{"compound": "Nb5Cr", "space_group": "Cmmm", "system": "Zr substitutional on Nb (ZrNb) (site 2 of 3), 2.22% Zr doping", "method": "DFT-r2SCAN", "remark": "doubtful", "density of states within about 0.4 eV of the Fermi energy [states/eV per atom]": 1.192}